{"compound": "the reaction TaHCp2* → TaH(Cp)* + (Cp)* on Si-terminated TaSi2(10-12)", "method": "RPBE//rev-vdW-DF2", "remark": "this method puts whole depositions too far uphill", "reaction energy relative to isolated adsorbed species, without coadsorbate interactions [eV]": -1.00}
{"compound": "a-TiO2 with a surface OH coverage of 4.1 per nm²", "system": "reaction [C2H3O2]* + Ru(tmm)(CO)3 → [C2H3O2]Ru(tmm)(CO)2* + CO (Ru(tmm)(CO)3 = tricarbonyl(trimethylenemethane)ruthenium) at a full inhibitor layer of acetic acid (bound by AcOH + OH* → C2H3O2* + H2O; 4.1 per nm²), slab cell with a surface area of 1.46 nm²", "method": "HSE06-D3(BJ)//r²SCAN+rVV10", "remark": "not checked against measurements; one patch of a glass that a learned potential made", "ΔE_r for forming the adsorbed products from the non-interacting reactants [eV]": 0.66, "ΔE_rxn (separated reactants → separated products) [eV]": 0.93}